Simulation summary

Task: estimate the DFT-PBEsol result for Zn₂CdMg₃O₆ (P3m1).
Answer: lattice constant a 3.044 Å, lattice constant c 15.03 Å, density 5.676 g/cm³, mean distance to the nearest neighbour 2.135 Å, shortest distance from Cd to its first shell of neighbours 2.313 Å and longest distance from Cd to its first shell of neighbours 2.317 Å

Q: What does HSE06@PBE give for MoW₂O₉ (Cmmm) (+1.5% uniaxial strain along [010])?
A: The calculated band gap is 1.81 eV.

In experiments on unstrained HFeO2 (α (goethite), Pnma), the ordered moment is 4 μB (for Fe).
Task: estimate the DFT-PBE result for goethite (HFeO₂) (Pnma) (+1.5% biaxial strain in the (001) plane, other dimensions held) (remark: not the ground state).
Answer: largest spin moment on one atom 3.871 μB and mean in-plane stress, positive in tension 0.997 GPa

Task: estimate the DFT-PBE result for ordered CdS₀.₅Se₀.₅ (Cm) (+1.5% shear strain between [100] and [010]).
Answer: hole mass (harmonic mean over directions) 0.257 m_e, energy relative to the unstrained cell 0.277 meV/atom and shear stress 0.212 GPa